DFT results

the reaction HCOOH* → CHOH* + O* on Ru(0001) precovered with 1.3 chd per nm², 1.59 nm² cell, chd: 1,3-cyclohexadiene | harmonic transition-state theory on rev-vdW-DF2 (remark: this method missed its lab check on clean surfaces' barriers; an adsorbed state may be short-lived; the search may have missed a lower arrangement of the layer) | log10 of the reverse rate coefficient in s⁻¹ per surface site at 300 °C, for unit coverages of the reacting species 1.7
reaction Ti(CH3)Cp2* → TiCp2* + CH3* on Si/Ti-terminated Ti5Si3(0001) | harmonic transition-state theory on rev-vdW-DF2 (remark: this method missed its lab check on barriers; the program warned about an electronic state) | log10 of the reverse rate coefficient in s⁻¹ per surface site at 300 °C, for unit coverages of the reacting species 0.6
reaction SiH4* + Cl* → SiH3* + HCl* on Si-terminated CoSi2(111) precovered with 9.9 Cl per nm², cell cross-section 1.12 nm^2 | harmonic transition-state theory on r²SCAN+rVV10//rev-vdW-DF2 (remark: the same calculation in rev-vdW-DF2 missed its lab check on clean surfaces' barriers; the surface itself rearranges; the layer rearranges into a lower form than its reference; an adsorbed state may be short-lived; the layer has a lower arrangement that the search missed; the barrier may be too high, as the path starts above the reactants' lowest state; the layer rearranges into a higher form than its reference, and a lower one may exist; may include a further rebuilding of the surface) | log10 of the reverse rate coefficient in s⁻¹ per surface site at 300 °C, for unit coverages of the reacting species -8.9
reaction Rh(MeCp)(chd)* + O* → Rh(MeCp)* + cyclo[CH(O)CHCH2CH2CHCH]* on Rh(100), chd: 1,3-cyclohexadiene | harmonic transition-state theory on optB88-vdW//rev-vdW-DF2 (remark: the same calculation in rev-vdW-DF2 missed its lab check on barriers; a ligand is bound by another atom than usual; an adsorbate's ring lies on the surface, and has nearly left its metal; the path may rise further; only an estimate, as no saddle converged) | log10 of the reverse rate coefficient in s⁻¹ per surface site at 300 °C, for unit coverages of the reacting species -10.0
the reaction Hf(NH2)Cp2Cl2* → HfCp2(NH)Cl2* + H* on Hf/N-terminated HfN(100) | harmonic transition-state theory on rev-vdW-DF2 (remark: this method missed its lab check on barriers) | log10 of the reverse rate coefficient in s⁻¹ per surface site at 300 °C, for unit coverages of the reacting species 5.1
elementary step *SiF2I2 → *SiF2I + *I on the Si/Ti-terminated (131) facet of TiSi2 (C54 structure, a < b < c) | harmonic transition-state theory on r²SCAN+rVV10//rev-vdW-DF2 (remark: the same calculation in rev-vdW-DF2 missed its lab check on barriers; it probably has a faster way to split; no saddle, as the path falls straight to the products; a reactant or product has no intact minimum) | log10 of the reverse rate coefficient in s⁻¹ per surface site at 300 °C, for unit coverages of the reacting species 0.5
dissociation of adsorbed Ir(cyclo[CCH2CH2CHCHCH2CH2CH]) into adsorbed Ir and adsorbed cyclo[CCH2CH2CHCHCH2CH2CH] on Ir(111) precovered with 3.9 N per square nanometre, cell cross-section 1.03 nm^2 | harmonic transition-state theory on optB88-vdW//rev-vdW-DF2 (remark: the same calculation in rev-vdW-DF2 missed its lab check on clean surfaces' barriers; the layer rearranges into a higher form than its reference, and a lower one may exist; a lower path may have been missed; DFT didn't follow the whole path; the saddle is mainly another motion than the bond's breaking) | log10 of the reverse rate coefficient in s⁻¹ per surface site at 300 °C, for unit coverages of the reacting species 1.4
SiH2Cl2(ads) → SiH2Cl(ads) + Cl(ads) over EtCp-precovered (1.9 per nm²) Ni/Si-terminated NiSi(111), cell cross-section 1.54 nm^2 | harmonic transition-state theory on rev-vdW-DF2 (remark: this method missed its lab check on clean surfaces' barriers; only an estimate, as no saddle converged) | log10 of the reverse rate coefficient in s⁻¹ per surface site at 300 °C, for unit coverages of the reacting species -0.3
reaction SiH2Cl2* → SiH2Cl* + Cl* on Ru/Si-terminated CsCl-type RuSi(110) precovered with 14.4 Si per nm², cell cross-section 0.97 nm^2 | harmonic transition-state theory on r²SCAN+rVV10//rev-vdW-DF2 (remark: the same calculation in rev-vdW-DF2 missed its lab check on clean surfaces' barriers; the surface itself rearranges) | log10 of the reverse rate coefficient in s⁻¹ per surface site at 300 °C, for unit coverages of the reacting species 0.1
RhF4* → RhF3* + F* on C-precovered Al/Rh-terminated RhAl(110) (7.9 C/nm²), cell cross-section 1.01 nm^2 | harmonic transition-state theory on rev-vdW-DF2 (remark: this method missed its lab check on clean surfaces' barriers; the surface itself rearranges; a bond is so stretched that an adsorbate may be little more than its pieces; the layer rearranges into a lower form than its reference; an adsorbed state may be short-lived; the layer rearranges into a higher form than its reference, and a lower one may exist; the layer has a lower arrangement that the search missed; counts from the reactant's rearranged layer; may include a further rebuilding of the surface; the layer is metastable; no saddle was found on the path; further bonds break past the saddle) | log10 of the reverse rate coefficient in s⁻¹ per surface site at 300 °C, for unit coverages of the reacting species -4.5
reaction Cu(hfac)2* + H* → Cu(hfac)* + Hhfac* on Al/Cu-terminated θ-CuAl2(101), Hhfac: hexafluoroacetylacetone (enol), hfac: hexafluoroacetylacetonate | harmonic transition-state theory on r²SCAN+rVV10//rev-vdW-DF2 (remark: the same calculation in rev-vdW-DF2 missed its lab check on barriers; the barrier may be far too high, as the path may not begin at the reactant's lowest pose; only an estimate, as no saddle converged) | log10 of the reverse rate coefficient in s⁻¹ per surface site at 300 °C, for unit coverages of the reacting species -7.2
Pt(CH3)(CO)2(ads) → Pt(CO)2(ads) + CH3(ads) on Pt(111) | harmonic transition-state theory on r²SCAN+rVV10//rev-vdW-DF2 (remark: the same calculation in rev-vdW-DF2 missed its lab check on barriers; the barrier may be too low, as DFT didn't follow the whole path; an earlier saddle may be higher) | log10 of the reverse rate coefficient in s⁻¹ per surface site at 300 °C, for unit coverages of the reacting species 6.5